{"formula": "MgZnO (Mg content 25%)/zinc oxide grown on Mg0.25Zn0.75O(10−10)", "xc": "HSE06 + SOC", "electron barrier from the first layer into the second [eV]": -0.315, "calculated first layer's gap [eV]": 3.02, "calculated second layer's gap [eV]": 2.47}
{"formula": "indium phosphide/In0.75Ga0.25As0.4375P0.5625 grown on In0.75Ga0.25As0.4375P0.5625(001)", "xc": "HSE06 + SOC", "electron barrier from the first layer into the second [eV]": -0.150, "hole barrier from the first layer into the second [eV]": -0.204, "calculated first layer's gap [eV]": 1.39, "calculated second layer's gap [eV]": 1.04}
{"formula": "HgMgS (Hg content 31.25%)/magnesium sulfide grown on Hg0.3125Mg0.6875S(001)", "xc": "HSE06 + SOC", "electron barrier from the first layer into the second [eV]": 1.18, "hole barrier from the first layer into the second [eV]": 0.652, "calculated first layer's gap [eV]": 2.61, "calculated second layer's gap [eV]": 4.44}
{"formula": "zinc selenide/gallium arsenide grown on Ge(110)", "xc": "HSE06 + SOC", "remark": "this method failed a lab check: barrier for electrons", "electron barrier from the first layer into the second [eV]": -0.0565, "expt.": "the interface of GaAs with ZnSe: conduction band offset 0.05 eV (in size, crystalline ZnSe on GaAs(100), photoemission)"}
{"formula": "Al0.375Ga0.625As0.4375Sb0.5625/In0.5Ga0.5As0.9375Sb0.0625 grown on InP(001)", "xc": "HSE06 + SOC", "electron barrier from the first layer into the second [eV]": -0.853, "hole barrier from the first layer into the second [eV]": 0.203, "calculated first layer's gap [eV]": 1.21, "calculated second layer's gap [eV]": 0.562}
{"formula": "gallium phosphide/GaAs0.1875P0.625Sb0.1875 grown on AlAs0.4375P0.5625(001)", "xc": "HSE06 + SOC", "electron barrier from the first layer into the second [eV]": 0.171, "hole barrier from the first layer into the second [eV]": -0.432, "calculated first layer's gap [eV]": 1.88, "calculated second layer's gap [eV]": 1.62}
{"formula": "GaP/AlP on GaP(110)", "xc": "HSE06 + SOC", "electron barrier from the first layer into the second [eV]": -0.609, "hole barrier from the first layer into the second [eV]": 0.584, "calculated first layer's gap [eV]": 2.22, "calculated second layer's gap [eV]": 2.19, "expt.": "the interface of AlP with GaP (zincblende): valence band offset 0.55 eV (GaP's edge is the higher)"}
{"formula": "Zn0.9375Cd0.0625Se/Zn0.5Cd0.5S on GaAs(001)", "xc": "HSE06 + SOC", "electron barrier from the first layer into the second [eV]": -0.328, "hole barrier from the first layer into the second [eV]": 0.662, "calculated first layer's gap [eV]": 2.23, "calculated second layer's gap [eV]": 2.57}
{"formula": "In0.125Al0.5625Ga0.3125As/In0.5625Al0.4375As0.8125P0.1875 on InP(001)", "xc": "HSE06 + SOC", "electron barrier from the first layer into the second [eV]": -0.172, "hole barrier from the first layer into the second [eV]": 0.133, "calculated first layer's gap [eV]": 1.49, "calculated second layer's gap [eV]": 1.45}
{"formula": "GaAsSb (Sb content 18.75%)/AlGaAs (Al content 6.25%) grown on GaAs(001)", "xc": "HSE06 + SOC", "electron barrier from the first layer into the second [eV]": 0.0445, "hole barrier from the first layer into the second [eV]": 0.340, "calculated first layer's gap [eV]": 0.989, "calculated second layer's gap [eV]": 1.37}
{"formula": "SiSn (Sn content 3.125%)/SiGe (Ge content 18.75%) grown on Ge(110)", "xc": "HSE06 + SOC", "electron barrier from the first layer into the second [eV]": 0.0802, "hole barrier from the first layer into the second [eV]": -0.0428, "calculated first layer's gap [eV]": 0.800, "calculated second layer's gap [eV]": 0.838}
{"formula": "InAlP (In content 50%)/AlGaAs (Al content 37.5%) grown on GaAs(001)", "xc": "HSE06 + SOC", "electron barrier from the first layer into the second [eV]": 0.166, "hole barrier from the first layer into the second [eV]": -0.553, "calculated first layer's gap [eV]": 2.20, "calculated second layer's gap [eV]": 1.81}
{"formula": "AlAs0.125P0.875/GaP on In0.125Ga0.875P(001)", "xc": "HSE06 + SOC", "electron barrier from the first layer into the second [eV]": 0.458, "hole barrier from the first layer into the second [eV]": -0.555, "calculated first layer's gap [eV]": 2.17, "calculated second layer's gap [eV]": 2.07}
{"formula": "Si0.46875Ge0.5Sn0.03125/SiGe (Ge content 81.25%) grown on Si0.5Ge0.5(001)", "xc": "HSE06 + SOC", "electron barrier from the first layer into the second [eV]": 0.122, "hole barrier from the first layer into the second [eV]": -0.205, "calculated first layer's gap [eV]": 0.896, "calculated second layer's gap [eV]": 0.812}
{"formula": "Ge/Si0.375Ge0.625 on Si0.9375Ge0.0625(001)", "xc": "HSE06 + SOC", "electron barrier from the first layer into the second [eV]": -0.168, "hole barrier from the first layer into the second [eV]": 0.404, "calculated first layer's gap [eV]": 0.486, "calculated second layer's gap [eV]": 0.722}
{"formula": "InAsSb (Sb content 31.25%)/In0.75Ga0.25As0.5625Sb0.4375 grown on InAs0.6875Sb0.3125(110)", "xc": "HSE06 + SOC", "remark": "a layer has next to no gap", "electron barrier from the first layer into the second [eV]": 0.113, "hole barrier from the first layer into the second [eV]": -0.0766, "calculated first layer's gap [eV]": 0.000237, "calculated second layer's gap [eV]": 0.0366}
{"formula": "In0.5Al0.5As/In0.6875Al0.3125As on InAs(001)", "xc": "HSE06 + SOC", "electron barrier from the first layer into the second [eV]": -0.231, "hole barrier from the first layer into the second [eV]": -0.0473, "calculated first layer's gap [eV]": 1.03, "calculated second layer's gap [eV]": 0.749}
{"formula": "In0.125Al0.5625Ga0.3125N/InGaN (In content 18.75%) grown on ZnO(0001)", "xc": "HSE06 + SOC", "electron barrier from the first layer into the second [eV]": -0.746, "calculated first layer's gap [eV]": 3.61}
{"formula": "gallium antimonide/In0.125Ga0.875As0.4375Sb0.5625 grown on In0.125Ga0.875As0.4375Sb0.5625(001)", "xc": "HSE06 + SOC", "electron barrier from the first layer into the second [eV]": -0.486, "hole barrier from the first layer into the second [eV]": 0.325, "calculated first layer's gap [eV]": 0.700, "calculated second layer's gap [eV]": 0.538}
{"formula": "β-AlGaO3/β-Al0.75Ga1.25O3 on β-Al0.5Ga1.5O3(010)", "xc": "a dielectric-dependent hybrid + SOC", "electron barrier from the first layer into the second [eV]": -0.325, "calculated first layer's gap [eV]": 6.26, "calculated second layer's gap [eV]": 5.91}
{"formula": "PbHf0.75Sn0.25O3/La0.5Y0.5ScO3 grown on LaScO3(001)", "xc": "a dielectric-dependent hybrid + SOC", "remark": "this method failed a lab check: barrier for electrons", "electron barrier from the first layer into the second [eV]": 2.01}
{"formula": "MgSSe (Se content 56.25%)/MgS0.5Se0.375Te0.125 grown on MgS(001)", "xc": "HSE06 + SOC", "electron barrier from the first layer into the second [eV]": 0.0132, "hole barrier from the first layer into the second [eV]": -0.880, "calculated first layer's gap [eV]": 3.72, "calculated second layer's gap [eV]": 2.85}
{"formula": "SrZr0.5Sn0.5O3/strontium stannate grown on KTaO3(001)", "xc": "a dielectric-dependent hybrid + SOC", "remark": "this method failed a lab check: barrier for electrons", "electron barrier from the first layer into the second [eV]": -2.30}
{"formula": "InGaP (In content 50%)/In0.5Al0.375Ga0.125As0.9375P0.0625 grown on GaAs(001)", "xc": "HSE06 + SOC", "electron barrier from the first layer into the second [eV]": -0.174, "hole barrier from the first layer into the second [eV]": -0.403, "calculated first layer's gap [eV]": 1.94, "calculated second layer's gap [eV]": 1.36}
{"formula": "germanium/SiGe (Ge content 31.25%) grown on Ge(001)", "xc": "HSE06 + SOC", "electron barrier from the first layer into the second [eV]": -0.518, "hole barrier from the first layer into the second [eV]": 0.371, "calculated first layer's gap [eV]": 0.716, "calculated second layer's gap [eV]": 0.568}
{"formula": "In0.875Al0.125As0.625P0.375/indium phosphide grown on InP(001)", "xc": "HSE06 + SOC", "electron barrier from the first layer into the second [eV]": 0.125, "hole barrier from the first layer into the second [eV]": 0.297, "calculated first layer's gap [eV]": 0.963, "calculated second layer's gap [eV]": 1.38}
{"formula": "cadmium telluride/CdSTe (Te content 81.25%) grown on CdTe(110)", "xc": "HSE06 + SOC", "electron barrier from the first layer into the second [eV]": -0.296, "hole barrier from the first layer into the second [eV]": 0.0705, "calculated first layer's gap [eV]": 1.27, "calculated second layer's gap [eV]": 1.04}
{"formula": "gallium antimonide/In0.5625Ga0.4375As0.6875Sb0.3125 grown on GaSb(001)", "xc": "HSE06 + SOC", "electron barrier from the first layer into the second [eV]": -0.713, "hole barrier from the first layer into the second [eV]": 0.259, "calculated first layer's gap [eV]": 0.589}
{"formula": "CdSTe (Te content 62.5%)/Hg0.0625Cd0.9375Se0.4375Te0.5625 grown on Cd0.9375Mg0.0625Te(001)", "xc": "HSE06 + SOC", "electron barrier from the first layer into the second [eV]": -0.140, "hole barrier from the first layer into the second [eV]": -0.0139, "calculated first layer's gap [eV]": 1.10, "calculated second layer's gap [eV]": 0.943}
{"formula": "GaSb/In0.0625Al0.9375As0.3125Sb0.6875 on GaSb(001)", "xc": "HSE06 + SOC", "electron barrier from the first layer into the second [eV]": 0.300, "hole barrier from the first layer into the second [eV]": 0.521, "calculated first layer's gap [eV]": 0.589, "calculated second layer's gap [eV]": 1.41}
{"formula": "In0.0625Al0.1875Ga0.75N/gallium nitride grown on GaN(0001)", "xc": "HSE06 + SOC", "electron barrier from the first layer into the second [eV]": -0.0399, "calculated first layer's gap [eV]": 3.31, "calculated second layer's gap [eV]": 3.22}
{"formula": "silicon/SiGe (Ge content 18.75%) grown on Si0.5Ge0.5(001)", "xc": "HSE06 + SOC", "electron barrier from the first layer into the second [eV]": 0.144, "hole barrier from the first layer into the second [eV]": -0.0876, "calculated first layer's gap [eV]": 0.793, "calculated second layer's gap [eV]": 0.849}